Computed values

gaseous Hf(NMe2)3(SMe), name: tris(dimethylamido)(methanethiolato)hafnium | ωB97X-D3(BJ) | largest nitrogen–hafnium–sulfur bond angle 112 degrees